Formula; Symmetry; System; Theory; Remark; Result
monoclinic zirconium oxide; P21/c; H interstitial (H_{i}), at the energy minimum of the migration path; r2SCAN; not checked against measurements; "lowest principal value of the elastic dipole tensor for q = -1, EF = E_VBM (positive = expansive) -1.4 eV; middle of the three eigenvalues of the elastic dipole P, charge state q = -1, Fermi level pinned at the VBM, P > 0 for expansion 3.2 eV; largest principal value of the elastic dipole tensor in charge state -1 with the Fermi level at the VBM (positive for lattice expansion) 8.9 eV"
additional H atom in a-WN; -; averaged over cells; r2SCAN on a learned potential's geometries; a learned potential made the glass; mean hop length along the easiest endless path 1.6 Å
SiGe (F-43m) with N on 0.926% of the Si sites (2.2×10²⁰ cm⁻³); -; ordered alloy, periodic array of neutral dopants, at the undoped r2SCAN lattice, no spin-orbit coupling; r2SCAN; not checked against measurements; "net magnetic moment per dopant 0.51 Bohr magnetons; spin magnetic moment at the N site 0.04 Bohr magnetons; spin moment on the atoms adjacent to N 0.10 Bohr magnetons"
atomic hydrogen incorporated interstitially just below the (111)-oriented Cu surface; -; H in its lowest-energy position at 2.15–4.3 Å depth, 2.0 atoms nm⁻²; BEEF-vdW on rescaled rev-vdW-DF2 geometries; the same calculation in rev-vdW-DF2 missed its lab check on pure metals; "absorption energy of H relative to ½ H2(g) (negative = exothermic) 0.67 eV; E_rel with respect to H_ads 0.68 eV"
RhCl(CO)2* → Rh(CO)2* + Cl* on Rh(111) with 6.0 × 10¹⁴ Cl atoms/cm² present beforehand; -; cell cross-section 1.01 nm^2; harmonic transition-state theory on rev-vdW-DF2; "this method missed its lab check on clean surfaces' barriers; an adsorbed state may be short-lived; no saddle, and the path may rise further; may be too fast, as any rise to the separated fragments isn't counted"; "log10(k1/s⁻¹), forward step, T = 200 °C -10.1; log10(k1/s⁻¹), forward step, T = 300 °C -6.1; log10(k1/s⁻¹), forward step, T = 400 °C -3.3"
beta-Si3N4; P63/m; interstitial K; DD-RSH-CAM; "the carriers may be the host's own; a lower state may be missing; a further charge may be stable; this method missed its lab check"; only stable charge state 1 e
Zn-Hf co-doped wurtzite AlN with 16.7% Zn and 16.7% Hf on the cation sites; -; (0001) monodomain film, in-plane biaxial strain -2%, a single quasi-random Al32Zn8Hf8N48 configuration; LDA; not checked against measurements; "elastic stiffness coefficient c11 (Voigt notation) 334 GPa; elastic stiffness coefficient c12 (Voigt notation) 164 GPa; elastic stiffness coefficient c13 (Voigt notation) 134 GPa; elastic stiffness coefficient c33 (Voigt notation) 305 GPa; elastic stiffness coefficient c44 (Voigt notation) 79 GPa"
non-crystalline In-Zn oxide of metal composition In:Zn = 5:1; -; "In atom (bonded to 6 O; 2.88 Å from the defect) at interstitial H (charge -1; as a hydroxyl; nearest metals In at 2.7 Å, In at 2.8 Å, In at 2.8 Å, In at 2.8 Å and In at 2.9 Å)"; LAK on r2SCAN geometries; "such values missed their lab check, which had only other elements; a learned potential made the glass; metals trap two of the electrons, and in HSE06 such forms are almost never as stable as charge +1; includes a lasting rearrangement of the glass"; ¹¹⁵In nuclear quadrupole coupling constant (C_Q) 288 MHz
MoO2Br2 + H2 → MoH(O)(OH)Br2 (addition, gas phase); -; -; ωB97X-D3(BJ); -; "ΔS of reaction at 1 bar and 298 K -106.3 J/(mol K); ΔZPVE from reactants to products 21.5 kJ/mol"
atomic nitrogen adsorbed on Si-terminated CoSi2(111); -; -; rev-vdW-DF2; "this method missed its lab check; the surface itself rearranges"; formation energy ΔEf with respect to gaseous NH3 and H2 1.24 eV
non-crystalline Ga-Zn oxide of metal composition Ga:Zn = 1:2; -; O atom (bonded to 4 Zn at 1.91 to 2.15 Å), quenched structure 2, no defects; HSE06 on r2SCAN geometries; "such values missed their lab check; a learned potential made the glass"; ¹⁷O NMR quadrupolar coupling parameter C_Q 3.94 MHz
reaction B(GeH3)Cl2(g) + e⁻ → BCl2(g) + GeH3⁺(g) + 2e⁻; -; -; PBE0-D3(BJ)//ωB97X-D3(BJ); not checked against measurements; reaction threshold energy from thermochemistry at 0 K 11.38 eV
neutral Se atom interacting with a neutral Xe atom in vacuum; -; spin treatment: unrestricted, state: lowest found; scalar-relativistic r2SCAN; -; "expectation value of the total spin-squared operator S² at r = 1.3 Å 0.00; expectation value of the total spin-squared operator S² at r = 1.4 Å 0.00; expectation value of the total spin-squared operator S² at r = 1.5 Å 0.00; expectation value of the total spin-squared operator S² at r = 1.6 Å 0.00; expectation value of the total spin-squared operator S² at r = 1.8 Å 0.00; expectation value of the total spin-squared operator S² at r = 2 Å 0.00"
TiN(111) + 1 ML O (next-layer N sites) + 1/3 ML H (on O); -; reaction OH* + BuSH → SBu* + H2O (BuSH = butanethiol), simulation cell cross-section 0.93 nm²; r2SCAN+rVV10; -; "net Bader charge of the reacting O atom at the TS -1.19 e; net Bader charge of the reacting S atom at the TS -0.50 e; net Bader charge of the reacting H atom at the TS 0.58 e"
α-aluminium oxide; R-3c; C-H pair (C_{Al}–H_{i}), charge state +2; r2SCAN; -; "Bader partial charge q on one oxygen atom lying 5.0 Å from the defect center -1.57 e; Bader partial charge q on one oxygen atom lying 6.0 Å from the defect center -1.69 e; average partial charge from Bader analysis of 2 oxygen atoms 6.1 Å away from the defect center -1.69 e"
amorphous indium gallium oxide (In:Ga = 1:5 in atomic ratio) with interstitial oxygen; -; at a site where it rests at charge 0 as a peroxide ion, with O bonded to Ga at 1.88 Å, Ga at 1.96 Å, and O bonded to Ga at 1.87 Å; DD-PBE0; "a learned potential made the glass; not checked against measurements, and a related check on crystals missed; a single hole may be bound too weakly; one site in one model"; effective electron–electron correlation energy U -0.80 eV